Calculations on a free-standing (-111) film of 5 cation layers cut from monoclinic (P21/c) ZrO2 (with 5 H2O taken up on each face per 44 Å² cell) with r2SCAN on r2SCAN+rVV10 geometries (remark: not checked against measurements) yield an E_form from bulk monoclinic P21/c and free molecular H2O at 0 K of -189.6 meV per cation.

With PBEsol on r2SCAN+rVV10 geometries, we obtain for a free-standing (110) film of 8 cation layers cut from polar orthorhombic (Pca21) Hf0.5Zr0.5O2 (polar axis c, Hf and Zr in alternate planes, with 2 H2O taken up on each face per 37 Å² cell) (remark: not checked against measurements) an E_form from bulk monoclinic P21/c and free molecular H2O at 0 K of 77.2 meV per cation and a ΔE_bulk of the parent phase relative to the m-phase (P21/c) of 55.8 meV per cation.

With LDA on r2SCAN+rVV10 geometries, we obtain for a free-standing (001) film of 6 cation layers cut from non-polar orthorhombic (Pbcn) HfO2 (indexed on a 4.9 × 5.7 × 5.2 Å cell, with 1 H2O taken up on each face per 28 Å² cell) (remark: not checked against measurements) an E_form from bulk monoclinic P21/c and free molecular H2O at 0 K of 374.3 meV per cation and a ΔE_bulk of the parent phase relative to the m-phase (P21/c) of 184.9 meV per cation.